Computed values

Task: estimate the r²SCAN+rVV10 result for monoclinic CsCd₄As₂I₃ (C2).
Answer: crystallographic density Dx 5.47 g/cc, formation energy with respect to competing phases 55 meV atom⁻¹ and cohesive energy of the solid 2.26 eV per atom

Task: estimate the r²SCAN+rVV10 result for tetragonal NaCuTe₂ (sodium copper telluride) (P4/nmm).
Answer: crystallographic density Dx 5.65 g/cc, formation energy with respect to competing phases 34 meV atom⁻¹, cohesive energy of the solid 3.01 eV per atom and electronic DOS g(EF) 0.39 per eV per atom

Q: What does r²SCAN give for BeAl2S4 (I-4)?
A: The crystallographic density Dx is 2.37 g/cc, the formation energy with respect to competing phases is 8 meV atom⁻¹ and the cohesive energy of the solid is 4.50 eV per atom.

Task: estimate the r²SCAN+rVV10 result for trigonal CaCuZnP₂ (calcium copper zinc phosphide) (P3m1).
Answer: crystallographic density Dx 4.28 g/cc, formation energy with respect to competing phases 73 meV atom⁻¹, cohesive energy of the solid 3.71 eV per atom and electronic DOS g(EF) 0.37 per eV per atom

Q: What does r²SCAN give for cubic Li₂RhIn intermetallic (F4̄3m)?
A: The crystallographic density Dx is 6.26 g/cc, the formation energy with respect to competing phases is -28 meV atom⁻¹, the cohesive energy of the solid is 3.16 eV per atom and the electronic DOS g(EF) is 0.33 per eV per atom.

Q: What does GGA-PBE give for cubic Ca₂TlGa intermetallic (Fm3̄m)?
A: The crystallographic density Dx is 5.38 g/cc, the formation energy with respect to competing phases is 31 meV atom⁻¹, the cohesive energy of the solid is 2.54 eV per atom and the electronic DOS g(EF) is 0.46 per eV per atom.

Q: What does r²SCAN give for rhombohedral NaZn₄SnAs₂ (sodium zinc tin arsenide) (R3̄m)?
A: The crystallographic density Dx is 5.41 g/cc, the formation energy with respect to competing phases is 52 meV atom⁻¹, the cohesive energy of the solid is 2.23 eV per atom and the electronic DOS g(EF) is 0.11 per eV per atom.

Task: estimate the r²SCAN result for orthorhombic AsSeI (Pmn2₁).
Answer: crystallographic density Dx 4.78 g/cc, formation energy with respect to competing phases 59 meV atom⁻¹ and cohesive energy of the solid 2.34 eV per atom